a-InGaZnO<sub>4</sub> (cooling rate 270 K/ps), In atom (bonded to 4 O and 1 H; to 6 O without the defect; 1.93 Å from the defect) at interstitial H (charge -1; as H on metal; nearest metals In at 1.9 Å, In at 1.9 Å, Zn at 2.9 Å, Ga at 3.1 Å and Zn at 3.7 Å) by r2SCAN (remark: not checked against measurements; a learned potential made the glass; usually not the lowest form at this charge; without the cell's charged background, about 0.2 eV higher per unit of positive charge; with the core hole its sign may differ) -> initial-state contribution to the In 1s binding energy shift from the average over In atoms in the defect-free film 0.39 eV, initial-state chemical shift of the In 1s XPS binding energy from the same atom's defect-free value 0.20 eV